Calculated properties

PtHfS₄ (No. 12) by PBE+D3(BJ) -> electron effective mass 0.38 mₑ
NbHfCaKO₆ (No. 216) by PBEsol -> electron effective mass 0.48 mₑ
Ga2AlAs3 (Imm2), +1% biaxial strain in the (001) plane by PBEsol+D3(BJ) -> electron effective mass 0.06 mₑ
PtTe2, sheet, +2.25% uniaxial strain along a shortest lattice vector by PBE (remark: doubtful) -> electron effective mass 0.21 mₑ
Hf₂ZrBa₃O₉ (No. 123) by r2SCAN+rVV10 -> electron effective mass 0.55 mₑ
Nowotny–Juza lithium zinc phosphide by SCAN (remark: doubtful: the result may have an error that comes from the set-up or the analysis) -> electron effective mass 0.32 mₑ
15R-SiC (R3m), +2.4% biaxial strain in the (0001) plane by revTPSS -> electron effective mass 0.33 mₑ [experimental value: unstrained SiC (15R, R3m): electron mass 1 m_e]
titanium(IV) oxide-B, +1.2% uniaxial strain along [010] by GFN1-xTB (tight binding) (remark: doubtful) -> electron effective mass 2.51 mₑ [experimental value: unstrained TiO2 (anatase, I41/amd): electron mass 1 m_e (approximate)]